r2SCAN gives the La-Pd-Ga-Sn compound La2Pd3Ga4Sn [No. 115] a density of states within about 0.4 eV of the Fermi level of 0.511 states/eV per atom. HISS predicts that TaMo4S6Se4 [Cm] has a density of states within about 0.4 eV of the Fermi level of 0.156 states/eV per atom. SOGGA11 predicts that a Zn_{Cu} center in Sc-Ir-Cu-Al compound Sc4IrCu2Al [No. 166] (1 out of 8) has a density of states within about 0.4 eV of the Fermi level of 0.606 states/eV per atom. r2SCAN gives tin cadmium sulfide (Sn2CdS3) [No. 139] a density of states within about 0.4 eV of the Fermi level of 0.058 states/eV per atom. PBEsol predicts that a neutral Zn_{Ta} center in Ta-Mo-Zn compound Ta2MoZn [No. 123] (32 atoms per supercell) has a density of states within about 0.4 eV of the Fermi level of 0.590 states/eV per atom. optB88-vdW predicts that a Zn_{Ta} center in tantalum sulfide (TaS2) [No. 166] (12.5% Zn substitution) (remark: doubtful) has a density of states within about 0.4 eV of the Fermi level of 0.379 states/eV per atom. r²SCAN+SOC predicts that a neutral C_{Se} center in Y8CTe4Se3 [No. 166] (32 atoms per supercell) has a density of states within about 0.4 eV of the Fermi level of 0.335 states/eV per atom. SG4 gives Mo2V2S5Se3 [No. 6] a density of states within about 0.4 eV of the Fermi level of 0.537 states/eV per atom. HSE06 gives a neutral Al_{Ti} center in Ti-Ru-Al compound Ti6Ru7Al16 [No. 225] (29 atoms per supercell) a density of states within about 0.4 eV of the Fermi level of 0.327 states/eV per atom. LDA+U predicts that Rh substituting for Cu in CaCu2O3 [Pmmn] (25% Rh) has a density of states within about 0.4 eV of the Fermi level of 0.454 states/eV per atom. r2SCAN predicts that the Ru-Cd compound RuCd6 [No. 225] has a density of states within about 0.4 eV of the Fermi level of 0.408 states/eV per atom. HSE12s gives a neutral Sn_{Hf} center in HfSnS2Te2 [No. 164] (24 atoms per supercell) a density of states within about 0.4 eV of the Fermi level of 0.172 states/eV per atom. PBEsol predicts that a neutral Sn_{Se} center (next to 1 In and 5 Sn) in indium tin selenide (InSn3Se4) [No. 123] (32 atoms per supercell) has a density of states within about 0.4 eV of the Fermi level of 0.304 states/eV per atom. HSE06 predicts that a neutral Co_{Sn} center in iron cobalt tin nitride (Fe2CoSnN) [No. 123] (30 atoms per supercell) has a density of states within about 0.4 eV of the Fermi level of 0.250 states/eV per atom, a spin polarisation near the Fermi level of -24.34 %, a net spin moment of the cell of 40.19 μB and a largest spin moment on one atom of 2.579 μB. r2SCAN gives Sn substituting for Al (8-fold site) in Sc3Co2Al4 [P-6] (1 in 12) (remark: doubtful) a density of states within about 0.4 eV of the Fermi level of 0.474 states/eV per atom, a spin polarisation near the Fermi level of -12.17 %, a net spin moment of the cell of 0.508 μB and a largest spin moment on one atom of 0.921 μB. r²SCAN+SOC gives a Zn_{In} center (site 5 of 5) in In5AlN4P2 [No. 156] (20% Zn substitution) a density of states within about 0.4 eV of the Fermi level of 0.141 states/eV per atom. PBEsol predicts that the Ag-Ga-Sn compound Ag4GaSn [No. 12] has a density of states within about 0.4 eV of the Fermi level of 0.285 states/eV per atom. PBEsol predicts that a Sc_{Zr} center in zirconium titanium fluoride (ZrTiF6) [No. 166] (1 out of 4) has a density of states within about 0.4 eV of the Fermi level of 0.477 states/eV per atom, a net spin moment of the cell of 0.000 μB and a largest spin moment on one atom of 1.131 μB. r²SCAN+SOC predicts that a Pd_{Mo} center in rhombohedral MoB2 (7.14% Pd substitution) has a density of states within about 0.4 eV of the Fermi level of 0.250 states/eV per atom. PBEsol predicts that an O_{N} center (site 1 of 3) in Zr7C2N5 [No. 2] (1 out of 10) has a density of states within about 0.4 eV of the Fermi level of 0.295 states/eV per atom. v2-sregTM gives hexagonal Sb2Te a density of states within about 0.4 eV of the Fermi level of 0.163 states/eV per atom. r2SCAN gives a neutral C_{B} center in CaPt2B2C [No. 139] (30 atoms per supercell) a density of states within about 0.4 eV of the Fermi level of 0.170 states/eV per atom. PBEsol predicts that a neutral Ag_{Sb} center in gold silver indium antimonide (Au2AgInSb) [No. 156] (30 atoms per supercell) has a density of states within about 0.4 eV of the Fermi level of 0.348 states/eV per atom. r²SCAN+SOC gives a neutral V_{Cr} center in Cr-Ru compound Cr2Ru [No. 227] (24 atoms per supercell) a density of states within about 0.4 eV of the Fermi level of 0.921 states/eV per atom. HSE06 gives Zn substituting for In in AgInSe2 [R-3m] (14.3% Zn) a density of states within about 0.4 eV of the Fermi level of 0.292 states/eV per atom. PBEsol gives Ta substituting for Hf in HfNi2ZnAl4 [I4/mmm] (1 in 4) a density of states within about 0.4 eV of the Fermi level of 0.363 states/eV per atom. vdW-DF-cx gives Sr2Ag3InBi4 [C222] a density of states within about 0.4 eV of the Fermi level of 0.303 states/eV per atom. HSE06 gives a Ti_{Hf} center (next to 5 Hf, 4 Rh and 4 Zr) in Hf-Zr-Rh compound Hf3ZrRh2 [No. 99] (1 out of 12) a density of states within about 0.4 eV of the Fermi level of 0.528 states/eV per atom. r²SCAN+rVV10 gives a Mn_{Pd} center in Ta-Pd compound TaPd2 [No. 71] (1 out of 18) a density of states within about 0.4 eV of the Fermi level of 0.575 states/eV per atom, a spin polarisation near the Fermi level of -5.18 %, a net spin moment of the cell of 3.863 μB and a largest spin moment on one atom of 3.882 μB. BEEF-vdW predicts that the V-Al-Sn compound V12Al3Sn [No. 47] has a density of states within about 0.4 eV of the Fermi level of 1.345 states/eV per atom. v2-sregTM gives the Ir-Ru compound IrRu8 [No. 12] a density of states within about 0.4 eV of the Fermi level of 1.036 states/eV per atom. HSE06 predicts that Zr substituting for Co in CoPt3 [Pm-3m] (1 in 8) has a density of states within about 0.4 eV of the Fermi level of 0.533 states/eV per atom, a spin polarisation near the Fermi level of -1.62 % and a largest spin moment on one atom of 2.541 μB.